Computed values

Formula	Space group	Case	Method	Calculated band-gap energy [eV]
Au₅Sn₄	I4/m	(101) face, thickness t = 11.3 Å	HSE12	0.00
Ga4TeSeS2	Pm	-	evGW0@PBEsol	2.13